With DD-RSH-CAM, we obtain for a Cu-for-W substitution in 2H-WSe2 (P6_3/mmc) (remark: this method missed its lab check on levels) a 0–0 transition energy for electron capture starting from charge state 0 of 0.98 eV, a lattice relaxation energy for electron capture by the 0 charge state of 0.04 eV, a peak photon energy emitted if electron capture by the 0 charge state is radiative of 0.94 eV and a photoluminescence linewidth at room temperature for recombination of a conduction-band electron with the defect in charge state 0 of 0.11 eV.
Calculations on the elementary step IrF6* → IrF5* + F* on NH-covered Ir(111) with 5.8 preadsorbed NH per nm² (supercell area of 1.03 nm²) with harmonic transition-state theory on r2SCAN+rVV10//rev-vdW-DF2 (remark: the same calculation in rev-vdW-DF2 missed its lab check on clean surfaces' barriers; the layer rearranges into a higher form than its reference, and a lower one may exist; may be too fast, as any rise to the separated fragments isn't counted) yield a log10(k1/s⁻¹), forward step, T = 200 °C of 6.8, a log10(k1/s⁻¹), forward step, T = 300 °C of 7.8, a log10(k1/s⁻¹), forward step, T = 400 °C of 8.5 and a log10 of the reactive sticking coefficient at 300 °C, neglecting site blocking by the layer of 0.0.